Calculated properties

compound & symmetry & theory & calculated smallest direct gap [eV] \\
\hline
rhombohedral Br$_6$K$_2$PTl & R$\bar{3}$ & DD-RSH-CAM & 2.550 \\